First-principles data

| crystal | symmetry | case | method | remark | result |
|---|---|---|---|---|---|
| α-quartz SiO2 | P3221 | Hf on Si's site next to a vacancy of O, charge +1, spin 1/2, about C1 symmetry, nucleus: O with 1 Si at 1.62 Å and 1 Hf at 1.88 Å, 4.02 Å from the atom with the most spin | PBEsol on HSE06 geometries | this charge is never the stable one | Fermi contact hyperfine coupling a_iso of ¹⁷O -4.59 MHz; ¹⁷O axial hyperfine parameter b with A∥ = a + 2b -0.54 MHz; ¹⁷O quadrupole coupling constant -2.99 MHz; ∫(ρ↑ − ρ↓) dV over the atom's Voronoi cell 0.003 electrons |
| HfZrO4 | Pc | Ga on Hf's site next to a vacancy of O, an ordered alloy, in its lowest form at each charge | r2SCAN | not checked against measurements | relaxation volume in charge state +2 with the Fermi level at the valence band maximum -2.9 Å^3; relaxation volume in charge state +2 with the Fermi level at the conduction band minimum 1.3 Å^3 |
| AlMe2Cl adsorbed on hydroxylated monoclinic HfO2(-111), with 2.3 terminal OH, 2.3 bridging OH and 2.3 H2O per nm² | - | adsorbed as the whole molecule, 0.76 per square nanometre | RPA+rSE@PBEsol//r²SCAN+rVV10 | not checked against measurements; counts from the monomer, though the vapour can be largely dimers; a bond of the surface opens | adsorption energy, negative when adsorption is favourable -2.13 eV |
| H₂Se adsorbed on Cl-terminated Si(100)-(2×1) with one Cl per dimer atom | - | adsorbed as the whole molecule, 0.85 per square nanometre | rev-vdW-DF2//r²SCAN+rVV10 | not checked against measurements | adsorption energy, negative when adsorption is favourable -0.15 eV |
| amorphous InGaZnO₄ | - | O atom (bonded to 1 In and 3 Ga; to 1 In and 2 Ga without the defect; 3.63 Å from the defect) at an O vacancy (charge +2; the missing O was bonded to 1 In, 1 Ga and 2 Zn; nearest metals Zn at 2.2 Å, Zn at 2.4 Å, In at 2.4 Å, Ga at 3.0 Å and In at 3.6 Å) | r2SCAN | such values missed their lab check; a learned potential made the glass; includes a lasting rearrangement of the glass | nuclear quadrupole coupling constant C_Q of ¹⁷O 3.04 MHz; asymmetry ηQ of the quadrupole coupling tensor 0.83 |
| selenium–yttrium neutral-atom pair in isolation | - | lowest-lying electronic state obtained | scalar-relativistic r²SCAN | - | energy spacing of the two most stable electronic configurations identified at an interatomic distance of 1.4 Å 0.47 eV; energy spacing of the two most stable electronic configurations identified at an interatomic distance of 1.5 Å 0.05 eV |
| gas-phase reaction B(NEtMe)3 + H2O → B(NEtMe)2(OH) + HNEtMe | - | - | transition-state theory on PBE0-D3(BJ) | not checked against measurements; the barrier from the reactants' complex may be much higher | log10(k′/s⁻¹), with k′ the pseudo-first-order rate constant at 100 Pa co-reactant and 200 °C -8.5; log10(k′/s⁻¹), with k′ the pseudo-first-order rate constant at 100 Pa co-reactant and 300 °C -6.5; log10(k′/s⁻¹), with k′ the pseudo-first-order rate constant at 100 Pa co-reactant and 400 °C -5.2 |
| adsorbate-free Ru (0001) facet | - | F atom (bonded to S, and to Ru of the surface; one of 2 alike) of intact adsorbed SF4, surface concentration Γ = 0.99 nm⁻² | r²SCAN+rVV10 | at best metastable, as a reacted form is lower | interatomic distance between bonded F and S atoms 1.85 Å; F(adsorbate)-Ru(surface) bond distance 2.18 Å; vertical offset Δz from the highest non-H atom of the pre-adsorption surface 2.1 Å |
| amorphous In-Zn-O with In:Zn = 1:1 | - | O atom (bonded to 1 In and 3 Zn; 3.51 Å from the defect) at interstitial H (charge -1; as a hydroxyl; nearest metals Zn at 2.3 Å, In at 2.5 Å, In at 2.6 Å, In at 2.8 Å and In at 2.8 Å) | r2SCAN | such values missed their lab check; a learned potential made the glass; metals trap two of the electrons, and in HSE06 such forms are almost never as stable as charge +1; includes a lasting rearrangement of the glass | nuclear quadrupole coupling constant C_Q of ¹⁷O 2.06 MHz; asymmetry ηQ of the quadrupole coupling tensor 0.51 |
| β-Si3N4(0001) with 6.0 NH2 and 6.0 NH per nm² | - | C atom (in C3H9AlNO; bonded to 3 H and C; one of 2 alike) of the adsorbed product of the step N-AlMe(OiPr)* + NH3 → N-Al(NH2)(OiPr)* + CH4 (earlier: AlMe2(OiPr) monomer binds at N-H and loses Me as CH4), coverage 0.67 per nm² | HSE06 ΔSCF on r²SCAN+rVV10 geometries | its lab check passed, but had no case like this; the product may have lower forms | EB(C 1s) (adsorbate-free surface E_vac = 0, calibrated to one experimental line) 288.78 eV |
| Si0.5Ge0.5(100)-(2×1), with one H on each dimer atom, then modified (H replaced by F: 4.9 per nm²) | - | recoil ejection of SiF3 from the surface, T = 0 K, supercell area 1.22 nm², one trajectory following a 4.057 eV outward normal recoil of the whole SiF₃ species, with its Si atom 0.89 Å deeper than the topmost atom and 1 Si–Ge bond to the surface | r²SCAN molecular dynamics | - | instantaneous restoring force experienced by the SiF₃ moiety at time 17.8 fs 1.80 eV/Å; instantaneous restoring force experienced by the SiF₃ moiety at time 37.3 fs 2.01 eV/Å; instantaneous restoring force experienced by the SiF₃ moiety at time 59.8 fs 1.72 eV/Å; instantaneous restoring force experienced by the SiF₃ moiety at time 91.3 fs 1.03 eV/Å; instantaneous restoring force experienced by the SiF₃ moiety at time 133.3 fs 0.54 eV/Å |
| gas-phase reaction WH5 → WH4 + H | - | - | a collision-limit estimate on ωB97M-V//PBE0-D3(BJ) | not checked against measurements | upper-bound log10 k(p→∞) at 200 °C, with k in s⁻¹ -9.1; upper-bound log10 k(p→∞) at 300 °C, with k in s⁻¹ -4.8; upper-bound log10 k(p→∞) at 400 °C, with k in s⁻¹ -1.7 |
| CH₂OH(a) → CHOH(a) + H(a) on the Mo(111) facet | - | - | r²SCAN+rVV10//rev-vdW-DF2 | the same calculation in rev-vdW-DF2 missed its lab check | activation energy from the adsorbed reactant 0.71 eV |
| AlH(CH₃)Br* → Al(CH₃)Br* + H* on the Al-terminated Al₃Ti(110) surface | - | - | RPBE//rev-vdW-DF2 | - | activation energy from the adsorbed reactant 0.22 eV; ETS relative to the gas-phase reactant -0.95 eV |